Calculated properties

We ran r2SCAN meta-GGA on an O atom (bonded to 3 In; 3.82 Å from the defect) at interstitial H (charge -1; as H on metal; nearest metals In at 1.7 Å, In at 2.7 Å, In at 2.9 Å, In at 3.3 Å and In at 3.4 Å) in amorphous indium gallium oxide with an atomic In:Ga ratio of 2:1 (remark: not checked against measurements; a learned potential made the glass; usually not the lowest form at this charge; includes a lasting rearrangement of the glass; without the cell's charged background, about 0.2 eV higher per unit of positive charge; with the core hole its sign may differ) and found that its O 1s XPS binding energy shift (initial-state approximation) referenced to the mean of all O sites in the defect-free film is 0.06 eV and its initial-state oxygen 1s core-electron binding energy minus that of the same atom without the defect is -0.15 eV.
We ran r2SCAN meta-GGA on an O vacancy holding two H (charge 0) in amorphous Ga-Zn oxide (Ga:Zn = 1:1) (remark: not checked against measurements; a learned potential made the glass; with the core hole its sign may differ; some sites include a lasting rearrangement of the glass) and found that its O 1s core-level shift ΔEB in the initial-state approximation, averaged over all O within 4 Å of the defect and referenced to those atoms without the defect (mean value for 8 sites) is 0.02 eV, its minimum over 8 defect sites of the mean initial-state O 1s core-level binding-energy shift of O atoms within 4 Å of the defect, relative to the same atoms without the defect is -0.13 eV, its initial-state O 1s BE shift (avg. over O within 4 Å of the defect vs. same atoms without it, max. of 8 sites) is 0.15 eV and its 1σ of ΔEB(O 1s, initial state) over 8 sites, each averaged over O within 4 Å of the defect, referenced to those atoms without the defect is 0.09 eV.
We ran r2SCAN meta-GGA on an O atom (bonded to 1 In and 3 Zn; 2.77 Å from the defect) at interstitial H (charge +1; as a hydroxyl; nearest metals Zn at 2.3 Å, Zn at 2.4 Å, Zn at 2.5 Å, Zn at 2.6 Å and Zn at 3.1 Å) in amorphous In-Zn oxide (In:Zn = 1:5) (remark: not checked against measurements; a learned potential made the glass; without the cell's charged background, about 0.2 eV higher per unit of positive charge; with the core hole its sign may differ) and found that its O 1s XPS binding energy shift (initial-state approximation) referenced to the mean of all O sites in the defect-free film is 0.34 eV and its initial-state oxygen 1s core-electron binding energy minus that of the same atom without the defect is 0.23 eV.
We ran r2SCAN meta-GGA on an O atom (bonded to 2 Ga and 1 Zn; 3.30 Å from the defect) at an O vacancy with one H 4.2 Å away (charge -1; as H on metal; the missing O was bonded to 2 In, 1 Ga and 1 Zn; the metals nearest to the vacant site are In at 1.6 Å, In at 2.0 Å, Zn at 2.2 Å, Ga at 3.3 Å and Ga at 3.4 Å) in amorphous InGaZnO₄ (remark: not checked against measurements; a learned potential made the glass; metals trap two of the electrons, and in HSE06 such forms are almost never as stable as charge +1; without the cell's charged background, about 0.2 eV higher per unit of positive charge; with the core hole its sign may differ) and found that its O 1s XPS binding energy shift (initial-state approximation) referenced to the mean of all O sites in the defect-free film is 0.18 eV and its initial-state oxygen 1s core-electron binding energy minus that of the same atom without the defect is 0.11 eV.
When an O atom (bonded to 3 Ga; to 2 Ga and 1 Zn without the defect; 1.69 Å from the defect) at an O vacancy (charge +2; the missing O was bonded to 2 Ga and 1 Zn; nearest metals Ga at 1.9 Å, Ga at 2.0 Å, Zn at 2.0 Å, Zn at 3.2 Å and Ga at 3.3 Å) in amorphous gallium zinc oxide with an atomic Ga:Zn ratio of 2:1 is calculated with r2SCAN meta-GGA (remark: not checked against measurements; a learned potential made the glass; includes a lasting rearrangement of the glass; without the cell's charged background, about 0.2 eV higher per unit of positive charge; with the core hole its sign may differ), the O 1s XPS binding energy shift (initial-state approximation) referenced to the mean of all O sites in the defect-free film is 0.12 eV and the initial-state oxygen 1s core-electron binding energy minus that of the same atom without the defect is 0.39 eV.
We ran r2SCAN meta-GGA on an O atom (bonded to 3 In and 1 Ga; 2.60 Å from the defect) at an O vacancy with one H 2.8 Å away (charge -1; as H on metal; the missing O was bonded to 3 In and 1 Ga; the metals nearest to the vacant site are Ga at 1.4 Å, In at 2.0 Å, In at 2.5 Å, In at 3.6 Å and Ga at 3.9 Å) in amorphous In-Ga-Zn oxide (In:Ga:Zn = 3:1:1) (remark: not checked against measurements; a learned potential made the glass; metals trap two of the electrons, and in HSE06 such forms are almost never as stable as charge +1; without the cell's charged background, about 0.2 eV higher per unit of positive charge; with the core hole its sign may differ) and found that its O 1s XPS binding energy shift (initial-state approximation) referenced to the mean of all O sites in the defect-free film is 0.16 eV and its initial-state oxygen 1s core-electron binding energy minus that of the same atom without the defect is 0.13 eV.
We ran r2SCAN meta-GGA on an O atom (bonded to 2 Ga and 1 Zn; 2.80 Å from the defect) at an O vacancy (charge 0; the missing O was bonded to 3 Ga; nearest metals Ga at 1.5 Å, Ga at 1.6 Å, Ga at 2.2 Å, Ga at 3.1 Å and Zn at 3.5 Å) in amorphous Ga-Zn oxide (Ga:Zn = 5:1) (remark: not checked against measurements; a learned potential made the glass; with the core hole its sign may differ) and found that its O 1s XPS binding energy shift (initial-state approximation) referenced to the mean of all O sites in the defect-free film is -0.72 eV and its initial-state oxygen 1s core-electron binding energy minus that of the same atom without the defect is -0.21 eV.
When an O atom (bonded to 3 Ga; 2.98 Å from the defect) at an O vacancy (charge 0; the missing O was bonded to 1 In and 2 Ga; nearest metals Ga at 1.5 Å, Ga at 1.7 Å, In at 2.2 Å, Ga at 3.5 Å and Ga at 3.6 Å) in amorphous In-Ga oxide (In:Ga = 1:5) is calculated with r2SCAN meta-GGA (remark: not checked against measurements; a learned potential made the glass; with the core hole its sign may differ), the O 1s XPS binding energy shift (initial-state approximation) referenced to the mean of all O sites in the defect-free film is -0.27 eV and the initial-state oxygen 1s core-electron binding energy minus that of the same atom without the defect is 0.08 eV.
We ran r2SCAN meta-GGA on an O atom (bonded to 1 In and 3 Ga; 3.13 Å from the defect) at an O vacancy (charge 0; the missing O was bonded to 1 In and 2 Ga; nearest metals Ga at 1.5 Å, In at 1.9 Å, Ga at 2.4 Å, Ga at 3.3 Å and Ga at 3.7 Å) in amorphous 2:3:1 indium-gallium-zinc oxide (remark: not checked against measurements; a learned potential made the glass; with the core hole its sign may differ) and found that its O 1s XPS binding energy shift (initial-state approximation) referenced to the mean of all O sites in the defect-free film is 0.11 eV and its initial-state oxygen 1s core-electron binding energy minus that of the same atom without the defect is 0.22 eV.
We ran r2SCAN meta-GGA on an O atom (bonded to 1 In and 3 Ga; 2.80 Å from the defect) at interstitial H (charge -1; as H on metal; nearest metals Ga at 1.7 Å, In at 2.1 Å, Ga at 2.5 Å, Ga at 3.1 Å and Ga at 3.4 Å) in amorphous In-Ga oxide (In:Ga = 1:2) (remark: not checked against measurements; a learned potential made the glass; usually not the lowest form at this charge; without the cell's charged background, about 0.2 eV higher per unit of positive charge; with the core hole its sign may differ) and found that its O 1s XPS binding energy shift (initial-state approximation) referenced to the mean of all O sites in the defect-free film is 0.65 eV and its initial-state oxygen 1s core-electron binding energy minus that of the same atom without the defect is -0.41 eV.
When an O atom (bonded to 1 In and 2 Zn; to 1 In and 3 Zn without the defect; 1.97 Å from the defect) at interstitial H (charge -1; as a hydroxyl; nearest metals Zn at 2.5 Å, In at 2.7 Å, Zn at 2.7 Å, Zn at 2.8 Å and In at 3.1 Å) in amorphous 2:1:3 indium-gallium-zinc oxide is calculated with r2SCAN meta-GGA (remark: not checked against measurements; a learned potential made the glass; metals trap two of the electrons, and in HSE06 such forms are almost never as stable as charge +1; includes a lasting rearrangement of the glass; without the cell's charged background, about 0.2 eV higher per unit of positive charge; with the core hole its sign may differ), the O 1s XPS binding energy shift (initial-state approximation) referenced to the mean of all O sites in the defect-free film is 0.11 eV and the initial-state oxygen 1s core-electron binding energy minus that of the same atom without the defect is 0.26 eV.
We ran r2SCAN meta-GGA on an O atom (bonded to 3 In and 1 Zn; 3.13 Å from the defect) at interstitial H (charge -1; as H on metal; nearest metals Zn at 1.7 Å, In at 1.9 Å, Zn at 2.9 Å, Zn at 3.3 Å and Zn at 3.4 Å) in amorphous indium zinc oxide with an atomic In:Zn ratio of 1:1 (remark: not checked against measurements; a learned potential made the glass; usually not the lowest form at this charge; includes a lasting rearrangement of the glass; without the cell's charged background, about 0.2 eV higher per unit of positive charge; with the core hole its sign may differ) and found that its O 1s XPS binding energy shift (initial-state approximation) referenced to the mean of all O sites in the defect-free film is 0.47 eV and its initial-state oxygen 1s core-electron binding energy minus that of the same atom without the defect is 0.32 eV.
We ran r2SCAN meta-GGA on an O atom (bonded to 4 In; to 3 In without the defect; 3.75 Å from the defect) at interstitial H (charge -1; as a hydroxyl; nearest metals In at 2.6 Å, In at 2.6 Å, In at 2.6 Å, Ga at 2.7 Å and Zn at 2.9 Å) in amorphous 5:1:6 indium-gallium-zinc oxide (remark: not checked against measurements; a learned potential made the glass; it may ionize in a larger cell; metals trap two of the electrons, and in HSE06 such forms are almost never as stable as charge +1; includes a lasting rearrangement of the glass; without the cell's charged background, about 0.2 eV higher per unit of positive charge; with the core hole its sign may differ) and found that its O 1s XPS binding energy shift (initial-state approximation) referenced to the mean of all O sites in the defect-free film is -0.43 eV and its initial-state oxygen 1s core-electron binding energy minus that of the same atom without the defect is 0.21 eV.
We ran r2SCAN meta-GGA on an O atom (bonded to 2 Ga and 2 Zn; 3.54 Å from the defect) at interstitial H (charge +1; as a hydroxyl; nearest metals Zn at 2.3 Å, Ga at 2.5 Å, In at 2.6 Å, In at 3.4 Å and In at 3.4 Å) in amorphous 4:1:1 indium-gallium-zinc oxide (remark: not checked against measurements; a learned potential made the glass; includes a lasting rearrangement of the glass; without the cell's charged background, about 0.2 eV higher per unit of positive charge; with the core hole its sign may differ) and found that its O 1s XPS binding energy shift (initial-state approximation) referenced to the mean of all O sites in the defect-free film is -0.07 eV and its initial-state oxygen 1s core-electron binding energy minus that of the same atom without the defect is 0.06 eV.
When an O atom (bonded to 3 In; 3.30 Å from the defect) at interstitial H (charge +1; as a hydroxyl; nearest metals In at 2.6 Å, In at 2.6 Å, In at 2.9 Å, In at 3.4 Å and In at 3.5 Å) in amorphous In-Zn oxide (In:Zn = 2:1) is calculated with r2SCAN meta-GGA (remark: not checked against measurements; a learned potential made the glass; without the cell's charged background, about 0.2 eV higher per unit of positive charge; with the core hole its sign may differ), the O 1s XPS binding energy shift (initial-state approximation) referenced to the mean of all O sites in the defect-free film is -0.21 eV and the initial-state oxygen 1s core-electron binding energy minus that of the same atom without the defect is 0.03 eV.
We ran r2SCAN meta-GGA on an O atom (bonded to 2 In and 1 Ga; 3.17 Å from the defect) at interstitial H (charge -1; as H on metal; nearest metals In at 1.8 Å, In at 2.1 Å, In at 2.8 Å, In at 2.9 Å and In at 3.5 Å) in amorphous indium gallium oxide with an atomic In:Ga ratio of 3:1 (remark: not checked against measurements; a learned potential made the glass; usually not the lowest form at this charge; without the cell's charged background, about 0.2 eV higher per unit of positive charge; with the core hole its sign may differ) and found that its O 1s XPS binding energy shift (initial-state approximation) referenced to the mean of all O sites in the defect-free film is -0.06 eV and its initial-state oxygen 1s core-electron binding energy minus that of the same atom without the defect is -0.17 eV.